Calculated properties

At the GGA-PBEsol level, a 4-atom W cluster on bare Si(100), with buckled dimers (p(2×2)) (lowest form found, unreacted with the surface) (remark: the same calculation in r2SCAN+rVV10 missed its lab check; an atom lies within the surface; a much lower form may have been missed; rests on an intact structure that is metastable against reacting with the surface; the flat form isn't level) shows an energy per atom relative to the bulk metal of 1.77 eV, a binding energy per atom against free atoms (positive if bound) of 7.37 eV and an energy to split into adsorbed clusters of 2 and 2 atoms of 2.32 eV. According to rev-vdW-DF2, a cluster of 5 Rh atoms on α-cristobalite SiO2(101) terminated by 2.4 OSi(CH3)3 and 2.4 OH groups per square nanometer (lowest form found, unreacted with the surface) (remark: the same calculation in r2SCAN+rVV10 missed its lab check; may include a change of the surface itself; an atom lies within the surface; rests on an intact structure that is metastable against reacting with the surface) has an energy per atom relative to the bulk metal of 2.69 eV, a binding energy per atom against free atoms (positive if bound) of 3.43 eV and an energy to split into adsorbed clusters of 3 and 2 atoms of 3.38 eV.